PtAg2 (C2/m), (31-2) surface by r²SCAN+rVV10 => work function 4.89 eV
Cu(IO3)2 (P21) by r²SCAN+U => density 5.19 g/cm³, energy above competing phases -60 meV/atom [lab value: density 5.275 g/cm³ (α, monoclinic)]
IrRu<sub>3</sub> (#166) by r2SCAN => energy of formation -0.02 eV per atom
CuLi<sub>3</sub>F<sub>6</sub> (#148) by r²SCAN+U => bulk modulus 60 GPa
TaBiLi<sub>2</sub>O<sub>6</sub> (#148) by r²SCAN+rVV10 => density 7.18 g/cm³, energy above competing phases 75 meV/atom, cohesive energy 5.22 eV/atom
NiAs<sub>2</sub>O<sub>4</sub> (#135) by r²SCAN+U+rVV10 => shear modulus 30 GPa, Young's modulus 81 GPa
Si<sub>2</sub>BC<sub>2</sub>P (#36) by r²SCAN+rVV10 => volume 10.8 Å³ per atom
bcc iron(110) surface by RPBE => adsorption energy of H by RPBE -0.58 eV, adsorption energy of CO by RPBE -1.63 eV, adsorption energy of H less that of CO by RPBE 1.04 eV
wurtzite-derived MoZn<sub>3</sub>N<sub>4</sub> by evGW0 from r²SCAN => least direct gap by evGW0 3.78 eV
Ga<sub>2</sub>PdLa<sub>6</sub>(30-31) surface (#189) by r2SCAN => surface energy 0.90 J/m²
ZrMg<sub>2</sub>O<sub>4</sub> (#12) by HSE06 => calculated least direct gap 5.57 eV
K8Sr8Sn8HCl38F (P1) by r²SCAN+rVV10 => bulk modulus 27 GPa
ZnAu<sub>6</sub>Ag<sub>3</sub> (#11) by r2SCAN => bulk modulus 131 GPa
HgSc3C (Pm-3m) by r2SCAN => net moment 0.13 μB per atom
Nb<sub>14</sub>CrO<sub>15</sub>(001) surface (#47) by r2SCAN => surface energy 1.30 J/m²
Sc2Ta2W3Re2 (P-3m1) by r²SCAN+rVV10 => volume 17.7 Å³ per atom